Crystal  Symmetry  Method  Hafnium site moment [μB]  Cobalt site moment [μB]  tin site moment [μB]
HfCo4Sn  F-43m  r²SCAN  -0.33  1.72  0.05